Simulation summary

PBEsol + SOC run on Al1 Hf1 Ir2 (I4/mmm) finished: phonon energy below which half of the resistivity at 77 K lies = 8.1 meV
r²SCAN run on Al1 Ge1 Y1 (Cmcm) finished: phonon energy below which half of the resistivity at 77 K lies = 16 meV
r²SCAN run on Cu3 Ni1 (I4/mmm) finished: phonon energy below which half of the resistivity at 77 K lies = 18 meV
r²SCAN run on CaZn2 (Imma) finished: phonon energy below which half of the resistivity at 77 K lies = 12 meV
PBEsol + SOC run on Pt1 Sb2 Zr6 (P-62m) finished: phonon energy below which half of the resistivity at 77 K lies = 13 meV
r²SCAN run on Ag2 Pd3 Sr1 (P6/mmm) finished: phonon energy below which half of the resistivity at 77 K lies = 7.1 meV
r²SCAN run on pyrite-type CuSe2 finished: phonon energy below which half of the resistivity at 77 K lies = 10 meV
r²SCAN run on Ba1 P2 Ru2 (I4/mmm) finished: phonon energy below which half of the resistivity at 77 K lies = 13 meV
PBEsol + SOC run on CsCl-type LaTl finished: phonon energy below which half of the resistivity at 77 K lies = 4.0 meV
r²SCAN run on Ag1 Ca2 Pd2 (Immm) finished: phonon energy below which half of the resistivity at 77 K lies = 8.6 meV
PBEsol + SOC run on Al5 Ir1 Y1 (P4/mmm) finished: phonon energy below which half of the resistivity at 77 K lies = 16 meV
r²SCAN run on Mg1 Rh3 Y3 Zn2 (Amm2) finished: phonon energy below which half of the resistivity at 77 K lies = 11 meV
r²SCAN run on La2 O1 (P4/mmm) finished: phonon energy below which half of the resistivity at 77 K lies = 8.5 meV
r²SCAN run on IrAuSn2 (P-3m1) finished: phonon energy below which half of the resistivity at 77 K lies = 7.7 meV
r²SCAN run on Ta2 Te1 (P4/nmm) finished: phonon energy below which half of the resistivity at 77 K lies = 9.6 meV
r²SCAN run on LaPdIn4 (Cmcm) finished: phonon energy below which half of the resistivity at 77 K lies = 8.6 meV
PBEsol + SOC run on Ca6 Ir1 Sr2 (Fm-3m) finished: phonon energy below which half of the resistivity at 77 K lies = 7.0 meV
r²SCAN run on C11b Ti2Pd finished: phonon energy below which half of the resistivity at 77 K lies = 12 meV
r²SCAN run on ThAs (Fm-3m) finished: phonon energy below which half of the resistivity at 77 K lies = 11 meV
r²SCAN run on Pr2InGe2 (P4/mbm) finished: phonon energy below which half of the resistivity at 77 K lies = 10 meV
r²SCAN run on Hf1 In1 Rh4 Zn2 (P4/mmm) finished: phonon energy below which half of the resistivity at 77 K lies = 14 meV
r²SCAN run on ordered TiSb0.5P0.5 (P6_3/mmc) finished: phonon energy below which half of the resistivity at 77 K lies = 24 meV
r²SCAN run on A15 V3Sb finished: phonon energy below which half of the resistivity at 77 K lies = 24 meV
r²SCAN run on Mo1 P1 (I4_1md) finished: phonon energy below which half of the resistivity at 77 K lies = 21 meV